DFT results

| Crystal | Symmetry | Case | Functional | Remark | Result |
|---|---|---|---|---|---|
| one P atom on a free-standing h-BN sheet one atomic layer thick with a hole made by removing one six-membered ring, its 6 edge atoms each bearing a single H | - | - | RPBE-D3(0) on r2SCAN+rVV10 geometries | barely checked against measurements; a lower state that displaces an atom of the sheet isn't counted | E_b (most stable site, vs. free atom, positive when bound) 0.45 eV; ΔE_trap at the deepest site (relative to a pristine-sheet adatom, negative if trapped) -0.31 eV |
| isolated In atom on suspended defect-free graphene, strained 4% biaxially in tension | - | - | HSE06+rVV10 on r2SCAN+rVV10 geometries | the same calculation in r2SCAN+rVV10 missed its lab check | E_b at the lowest-energy site, relative to the free atom (positive = bound) 1.30 eV; transition-state energy for penetration relative to the free atom 9.34 eV |
| one Na atom on free-standing monolayer 1H-MoS2 with one S vacancy in the upper face, at 6% biaxial tension | - | - | RPBE on r2SCAN+rVV10 geometries | the same calculation in r2SCAN+rVV10 missed its lab check | E_b at the lowest-energy site, relative to the free atom (positive = bound) 2.34 eV; transition-state energy for penetration relative to the free atom 1.34 eV; energy of the most strongly bound site measured from the adatom state on the pristine sheet -0.61 eV; saddle-point energy for permeation through the sheet, relative to an adatom on the pristine sheet 3.07 eV |
| Cu (copper) | #225 | pair of substitutional Ni and P atoms on the Cu sublattice, 108-site supercell, pair separation 4.39 Å, lattice-site separation 4.37 Å, 2 common host neighbors | PBEsol on rescaled r2SCAN geometries | the same calculation in r2SCAN missed its lab check on indium's pairs in Cu and Ag; may not be converged with the k-mesh | E_b (positive if bound) 0.006 eV |
| single Cd atom on freestanding 1T-TiS2 monolayer with two S vacancies at nearest sites on opposite faces | - | - | rev-vdW-DF2 on r2SCAN+rVV10 geometries | the same calculation in r2SCAN+rVV10 missed its lab check; the empty opening is metastable | E_b at the lowest-energy site, relative to the free atom (positive = bound) 0.85 eV; transition-state energy for penetration relative to the free atom 0.82 eV; energy of the most strongly bound site measured from the adatom state on the pristine sheet -0.54 eV; saddle-point energy for permeation through the sheet, relative to an adatom on the pristine sheet 1.13 eV |
| Sc adatom on free-standing h-BN monolayer containing a four-atom nanopore (one N and its three nearest neighbours) with one H attached to each of its 6 rim atoms | - | - | rev-vdW-DF2 on r2SCAN+rVV10 geometries | the same calculation in r2SCAN+rVV10 missed its lab check; a lower state that displaces an atom of the sheet isn't counted | E_b at the lowest-energy site, relative to the free atom (positive = bound) 0.59 eV; energy of the most strongly bound site measured from the adatom state on the pristine sheet -0.06 eV |
| one H atom on free-standing monolayer h-BN with a six-atom hole (one ring) whose 6 rim atoms each carry one H | - | - | rev-vdW-DF2 on r2SCAN+rVV10 geometries | barely checked against measurements | E_b (most stable site, vs. free atom, positive when bound) 0.65 eV; E_ads(½ H2) at the deepest site 1.78 eV; ΔE_trap at the deepest site (relative to a pristine-sheet adatom, negative if trapped) -0.57 eV |
| NiAl (nickel monoaluminide) | #221 | defect pair of chlorine and off-center oxygen, each replacing one nickel atom,, structure type: CsCl, supercell: 108 sites, pair distance: 5.27 Å, site-to-site distance: 4.96 Å, shared host neighbors: none, O coordination: 4 Al + 1 Ni | r2SCAN meta-GGA | not checked against measurements; may include binding to the vacancy beside O; the interaction reaches far, so further shells and periodic images may matter | E_b (positive if bound) 0.125 eV |
| Mo | Im-3m | Si-N pair (Si on Mo's site and interstitial N), 108-site supercell, 2.72 Å apart, sharing no host neighbours, N beside 5 Mo | RPBE on rescaled r2SCAN geometries | not checked against measurements; the interaction reaches far, so further shells and periodic images may matter | E_b (positive if bound) -0.283 eV |
| one Bi atom on a free-standing 1H-WS2 sheet with an O impurity on one S site of the upper surface | - | - | r2SCAN+rVV10 | this method missed its lab check | E_b at the lowest-energy site, relative to the free atom (positive = bound) 0.39 eV; transition-state energy for penetration relative to the free atom 8.50 eV; most favorable site energy measured from bulk bismuth 2.15 eV; transition-state energy of through-layer migration, bulk bismuth as reference 11.05 eV; energy of the most strongly bound site measured from the adatom state on the pristine sheet -0.12 eV; saddle-point energy for permeation through the sheet, relative to an adatom on the pristine sheet 8.78 eV |
| one F atom on a suspended h-BN monolayer with a B-centred tetravacancy (the B and its three nearest neighbours removed) | - | - | HSE06-D3(BJ) on r2SCAN+rVV10 geometries | barely checked against measurements | E_b (most stable site, vs. free atom, positive when bound) 4.05 eV; E_ads(½ F2) at the deepest site -3.29 eV; ΔE_trap at the deepest site (relative to a pristine-sheet adatom, negative if trapped) -2.96 eV |
| single Hf atom on freestanding pristine monolayer 1T-SnS2 | - | - | RPBE on r2SCAN+rVV10 geometries | the same calculation in r2SCAN+rVV10 missed its lab check; may not be converged; a lower state that displaces an atom of the sheet isn't counted | E_b at the lowest-energy site, relative to the free atom (positive = bound) 5.99 eV |
| Co (cobalt) | #225 | H_i-O_i defect pair, 3.56 Å pair in a 108-site cell, first shells of 6 Co for H and 6 Co for O, 1 host atom common to both | r2SCAN meta-GGA | not checked against measurements; r2SCAN overstates cobalt's moment | E_b (positive if bound) -0.057 eV |
| one silicon atom on free-standing monolayer hexagonal BN with a B monovacancy whose 3 surrounding atoms are replaced by O | - | - | HSE06-D3(BJ) on r2SCAN+rVV10 geometries | barely checked against measurements | E_b (most stable site, vs. free atom, positive when bound) 0.76 eV; ΔE_trap at the deepest site (relative to a pristine-sheet adatom, negative if trapped) 0.02 eV |
| one Ga atom on a free-standing 1H-MoSe2 sheet with an O impurity on one Se site of the upper surface | - | - | HSE06+rVV10 on r2SCAN+rVV10 geometries | the same calculation in r2SCAN+rVV10 missed its lab check | E_b at the lowest-energy site, relative to the free atom (positive = bound) 1.98 eV; transition-state energy for penetration relative to the free atom 1.40 eV; energy of the most strongly bound site measured from the adatom state on the pristine sheet -0.64 eV; saddle-point energy for permeation through the sheet, relative to an adatom on the pristine sheet 2.74 eV |
| Ru (ruthenium metal) | #194 | substitutional-interstitial Si-O pair (Si on the Ru site), 96-site supercell, pair separation 3.19 Å, 2 common host neighbors, O coordinated by 4 Ru | RPBE on rescaled r2SCAN geometries | not checked against measurements; may not be converged with the k-mesh | E_b (positive if bound) -0.028 eV |
| one Y atom on suspended single-layer 1H-MoTe2 containing one Mo vacancy | - | - | RPBE on r2SCAN+rVV10 geometries | the same calculation in r2SCAN+rVV10 missed its lab check | E_b at the lowest-energy site, relative to the free atom (positive = bound) 7.72 eV; transition-state energy for penetration relative to the free atom -3.27 eV; energy of the most strongly bound site measured from the adatom state on the pristine sheet -6.41 eV; saddle-point energy for permeation through the sheet, relative to an adatom on the pristine sheet -1.95 eV |
| Sc adatom on a free-standing 1T-TiS2 monolayer containing a single top-layer S vacancy | - | - | HSE06+rVV10 on r2SCAN+rVV10 geometries | the same calculation in r2SCAN+rVV10 missed its lab check; a lower state that displaces an atom of the sheet isn't counted | E_b at the lowest-energy site, relative to the free atom (positive = bound) 5.42 eV; energy of the most strongly bound site measured from the adatom state on the pristine sheet 0.05 eV |
| one N guest atom on a free-standing graphene sheet with a one-ring, six-atom pore whose 6 pore-edge carbons each hold one H | - | - | HSE06-D3(BJ) on r2SCAN+rVV10 geometries | barely checked against measurements; a lower state that displaces an atom of the sheet isn't counted | E_b (most stable site, vs. free atom, positive when bound) 1.30 eV; E_ads(½ N2) at the deepest site 3.57 eV; ΔE_trap at the deepest site (relative to a pristine-sheet adatom, negative if trapped) -0.89 eV |
| one Se atom on free-standing graphene with a single C vacancy whose 3 rim atoms are replaced by N | - | - | r2SCAN+rVV10 | barely checked against measurements | E_b (most stable site, vs. free atom, positive when bound) 1.66 eV |
| RuAl (ruthenium aluminide) | #221 | H_i-O_i defect pair, CsCl-structured host, 108-site supercell, separation 3.12 Å, disjoint first-neighbour shells, local environment of H: 2 Ru, 2 Al and of O: 2 Al, 3 Ru | PBEsol on rescaled r2SCAN geometries | not checked against measurements | E_b (positive if bound) -0.093 eV |
| NiSi (nickel monosilicide) | #62 | substitutional-interstitial Pt-H pair (Pt on the Ni site), MnP structure type, 96-site supercell model, r = 3.38 Å, 1 common host neighbor, H next to 3 Ni and 2 Si | PBEsol on rescaled r2SCAN geometries | not checked against measurements | E_b (positive if bound) 0.019 eV |
| single Sc atom on freestanding pristine monolayer 1T-HfSe2 | - | - | r2SCAN+rVV10 | this method missed its lab check; may not be converged | E_b at the lowest-energy site, relative to the free atom (positive = bound) 3.95 eV; transition-state energy for penetration relative to the free atom -1.31 eV; most favorable site energy measured from bulk scandium 0.25 eV; transition-state energy of through-layer migration, bulk scandium as reference 2.89 eV |
| one Re atom on suspended single-layer 1H-MoTe2 containing one Mo vacancy | - | - | RPBE on r2SCAN+rVV10 geometries | the same calculation in r2SCAN+rVV10 missed its lab check | E_b at the lowest-energy site, relative to the free atom (positive = bound) 9.23 eV; transition-state energy for penetration relative to the free atom -3.46 eV; energy of the most strongly bound site measured from the adatom state on the pristine sheet -8.49 eV; saddle-point energy for permeation through the sheet, relative to an adatom on the pristine sheet -2.72 eV |